First-principles data

crystal; system; theory; remark; result
F-43m 3C-SiC with 1.56% Te occupancy of the Si site (7.6×10²⁰ cm⁻³); neutral dopants arranged periodically, fixed undoped r2SCAN cell, without spin-orbit interaction; r2SCAN meta-GGA; not checked against measurements; EF − EC 0.608 eV
β-Ga2O3 (space group C2/m) doped with 3.2×10²¹ cm⁻³ Si (8.33% substitution on the Ga sublattice); dopants: neutral and periodic, site neighbors: 4 O, lattice: undoped r2SCAN, SOC: off; r2SCAN meta-GGA; not checked against measurements; EF − EC 1.851 eV
InAs (F-43m) with Sn on 3.7% of the In sites (6.6×10²⁰ cm⁻³); periodic array of neutral dopants, at the undoped r2SCAN+rVV10 lattice, no spin-orbit coupling; TASK on r²SCAN geometries; "not checked against measurements; the sampled k-points may miss some valleys"; EF − EC (undoped host with the same number of electrons in jellium) 1.288 eV
In2O3 in the Ia-3 structure with 1.56% substitution of In by Sn (4.8×10²⁰ cm⁻³); uncharged dopants in a regular array, each next to 6 oxygen atoms, r2SCAN lattice as before doping, point symmetry -3 at the dopant, SOC ignored; LAK on r²SCAN geometries; "not checked against measurements; another form is close in energy, and other methods may prefer it"; "electron Fermi energy (EF − Ec) from the unperturbed host band structure at the same carrier concentration 0.813 eV; N(EF) of the undoped host with rigid bands filled to the same electron concentration 1.1e+21 per eV per cm³"
In2O3 in the Ia-3 structure with 3.12% substitution of In by Ta (9.5×10²⁰ cm⁻³); uncharged dopants in a regular array, each next to 6 oxygen atoms, r2SCAN lattice as before doping, point symmetry 2 at the dopant, SOC ignored; TASK on r²SCAN geometries; "not checked against measurements; another form is close in energy, and other methods may prefer it"; "electron Fermi energy (EF − Ec) from the unperturbed host band structure at the same carrier concentration 1.593 eV; N(EF) of the undoped host with rigid bands filled to the same electron concentration 2.4e+21 per eV per cm³"
P-4m2 Si3Ge doped with 1.5×10²¹ cm⁻³ Te (4.17% of the Si sites); ordered alloy, periodic array of neutral dopants, site beside 2 Si and 2 Ge, at the undoped r2SCAN lattice, site symmetry mm2, no spin-orbit coupling; TASK on r²SCAN geometries; "not checked against measurements; another form is close in energy, and other methods may prefer it"; "electron Fermi energy (EF − Ec) from the unperturbed host band structure at the same carrier concentration 0.806 eV; N(EF) of the undoped host with rigid bands filled to the same electron concentration 9.1e+21 per eV per cm³"
InGaZnO4 (space group R3m) doped with 1.4×10²¹ cm⁻³ Nb on 11.1% of the Zn sites; layered Ga/Zn ordering, periodically repeated neutral impurities, r2SCAN lattice of the pure host crystal, spin-orbit coupling not included; r2SCAN meta-GGA; not checked against measurements; "electron Fermi energy (EF − Ec) from the unperturbed host band structure at the same carrier concentration 1.338 eV; N(EF) of the undoped host with rigid bands filled to the same electron concentration 2.1e+21 per eV per cm³"
S-doped InP (F-43m, 3.1×10²⁰ cm⁻³, 1.56% of P sites substituted); periodic impurity array (q = 0), undoped r2SCAN+rVV10 latt. params., w/o SOC; LAK on r²SCAN geometries; "not checked against measurements; the Fermi level is uncertain; the sampled k-points may miss some valleys"; EF − EC 0.764 eV
InGaZnO4 (space group R3m) doped with 1.4×10²¹ cm⁻³ W on 11.1% of the Zn sites; ordered uncharged dopants of point symmetry m, crystal with separate gallium and zinc layers, r2SCAN-optimized lattice of the undoped material, spin-orbit effects ignored; LAK on r²SCAN geometries; not checked against measurements; EF − EC 1.799 eV
InGaZnO4 (R3m) with Zr on 25% of the Ga sites (3.1×10²¹ cm⁻³); crystal with Ga and Zn in separate layers, periodic array of neutral dopants, at the undoped r2SCAN lattice, no spin-orbit coupling; TASK on r²SCAN geometries; not checked against measurements; "electron Fermi energy (EF − Ec) from the unperturbed host band structure at the same carrier concentration 1.899 eV; N(EF) of the undoped host with rigid bands filled to the same electron concentration 3.3e+21 per eV per cm³"
GaAs (F-43m) with Si on 3.7% of the Ga sites (8.1×10²⁰ cm⁻³); periodic array of neutral dopants, at the undoped r2SCAN lattice, no spin-orbit coupling; HSE06 on r²SCAN geometries; "not checked against measurements; the sampled k-points may miss some valleys"; EF − EC 0.807 eV
P-4m2 Si3Ge doped with 1.5×10²¹ cm⁻³ Sb (4.17% of the Si sites); ordered alloy, periodic array of neutral dopants, site beside 2 Si and 2 Ge, at the undoped r2SCAN lattice, site symmetry mm2, no spin-orbit coupling; TASK on r²SCAN geometries; "not checked against measurements; another form is close in energy, and other methods may prefer it"; "electron Fermi energy (EF − Ec) from the unperturbed host band structure at the same carrier concentration 0.611 eV; N(EF) of the undoped host with rigid bands filled to the same electron concentration 6.1e+21 per eV per cm³"
InGaZnO4 (space group R3m) doped with 1.4×10²¹ cm⁻³ Si on 11.1% of the In sites; layered Ga/Zn ordering, periodically repeated neutral impurities, r2SCAN lattice of the pure host crystal, spin-orbit coupling not included; LAK on r²SCAN geometries; not checked against measurements; "electron Fermi energy (EF − Ec) from the unperturbed host band structure at the same carrier concentration 1.309 eV; N(EF) of the undoped host with rigid bands filled to the same electron concentration 2.1e+21 per eV per cm³"
3C-SiC:Sb (F-43m, [Sb] = 1.5×10²¹ cm⁻³, 3.12% of C sites); neutral dopants arranged periodically, fixed undoped r2SCAN cell, without spin-orbit interaction; TASK on r²SCAN geometries; not checked against measurements; EF − EC (undoped host with the same number of electrons in jellium) 0.691 eV
Si3Ge (space group P-4m2) in which As replaces 3.12% of the Ge atoms (3.8×10²⁰ cm⁻³); long-range-ordered alloy, regularly spaced neutral dopants, constrained to the pristine r2SCAN cell, no SO coupling; LAK on r²SCAN geometries; not checked against measurements; "electron Fermi energy (EF − Ec) from the unperturbed host band structure at the same carrier concentration 0.268 eV; N(EF) of the undoped host with rigid bands filled to the same electron concentration 3.2e+21 per eV per cm³"
InGaZnO4 (space group R3m) doped with 3.1×10²¹ cm⁻³ Nb on 25% of the Ga sites; ordered uncharged dopants of point symmetry m, crystal with separate gallium and zinc layers, r2SCAN-optimized lattice of the undoped material, spin-orbit effects ignored; LAK on r²SCAN geometries; "not checked against measurements; another form is close in energy, and other methods may prefer it; dopant states pin the Fermi level, so the carrier count is an estimate"; "electron Fermi energy (EF − Ec) from the unperturbed host band structure at the same carrier concentration 1.667 eV; N(EF) of the undoped host with rigid bands filled to the same electron concentration 2.6e+21 per eV per cm³"